{"formula": "NaBaAgHfS₄", "sg": "I-4", "xc": "PBEsol", "volumetric mass density [g/cc]": 4.802, "nearest-neighbor distance averaged over all atoms [Å]": 2.554, "unit-cell edge length a [Å]": 7.001, "c [Å]": 8.113, "average Hf-site bond length (4 nearest neighbors) [Å]": 2.383}
{"formula": "Pb₂NbSnO₆", "sg": "P4/mmm", "xc": "r2SCAN", "volumetric mass density [g/cc]": 8.797, "nearest-neighbor distance averaged over all atoms [Å]": 2.192, "unit-cell edge length a [Å]": 4.085, "average Nb-site bond length (6 nearest neighbors) [Å]": 2.026}
{"formula": "Y₂OsPt₃Si₄", "sg": "P-4m2", "xc": "r2SCAN", "volumetric mass density [g/cc]": 10.47, "nearest-neighbor distance averaged over all atoms [Å]": 2.564, "unit-cell edge length a [Å]": 4.127, "c [Å]": 9.924, "average Os-site bond length (4 nearest neighbors) [Å]": 2.434}
{"formula": "PbSe", "sg": "Cmcm", "xc": "r2SCAN+rVV10", "volumetric mass density [g/cc]": 8.324, "nearest-neighbor distance averaged over all atoms [Å]": 2.813, "unit-cell edge length a [Å]": 4.282, "lattice parameter b [Å]": 12.02, "c [Å]": 4.439, "average Se-site bond length (5 nearest neighbors) [Å]": 3.031, "experiment": "PbSe (Fm-3m): density 8.3 g/cm³"}
{"formula": "ordered MoS₀.₅Se₁.₅", "sg": "P3m1", "xc": "r2SCAN+D3(BJ)", "volumetric mass density [g/cc]": 6.452, "nearest-neighbor distance averaged over all atoms [Å]": 2.486, "unit-cell edge length a [Å]": 3.268, "c [Å]": 12.83, "average Mo-site bond length (6 nearest neighbors) [Å]": 2.495}
{"formula": "MoV₂C", "sg": "Cmcm", "xc": "r2SCAN", "volumetric mass density [g/cc]": 7.721, "nearest-neighbor distance averaged over all atoms [Å]": 2.213, "unit-cell edge length a [Å]": 3.040, "lattice parameter b [Å]": 8.718, "c [Å]": 6.811, "average Mo-site bond length (15 nearest neighbors) [Å]": 2.724}
{"formula": "RhLi₇", "sg": "Fm-3m", "xc": "PBEsol", "volumetric mass density [g/cc]": 2.073}
{"formula": "BaIn₄P₂", "sg": "C2/m", "xc": "r2SCAN", "volumetric mass density [g/cc]": 5.790, "nearest-neighbor distance averaged over all atoms [Å]": 2.785, "unit-cell edge length a [Å]": 11.69, "lattice parameter b [Å]": 3.902, "c [Å]": 9.220, "conventional unit-cell parameter β [°]": 116.1}
{"formula": "Ti₄IrAl₅", "sg": "P4/mmm", "xc": "r2SCAN", "volumetric mass density [g/cc]": 5.493, "nearest-neighbor distance averaged over all atoms [Å]": 2.760, "unit-cell edge length a [Å]": 2.856, "c [Å]": 19.23, "average Ir-site bond length (12 nearest neighbors) [Å]": 2.662}
{"formula": "CeAu6Si2", "sg": "P4/mmm", "xc": "PBEsol", "volumetric mass density [g/cc]": 14.30, "nearest-neighbor distance averaged over all atoms [Å]": 2.622, "unit-cell edge length a [Å]": 4.232, "c [Å]": 8.934, "average Ce-site bond length (16 nearest neighbors) [Å]": 3.228}
{"formula": "Zr₂Cr₂CN₃", "sg": "Imm2", "case": "spins alternating (001) planes", "xc": "PBEsol", "volumetric mass density [g/cc]": 6.826, "nearest-neighbor distance averaged over all atoms [Å]": 2.012}
{"formula": "ordered GaAs₀.₅Sb₀.₅", "sg": "P3m1", "xc": "PBEsol", "volumetric mass density [g/cc]": 5.457, "nearest-neighbor distance averaged over all atoms [Å]": 2.512, "unit-cell edge length a [Å]": 4.154, "c [Å]": 27.37, "average As-site bond length (4 nearest neighbors) [Å]": 2.501}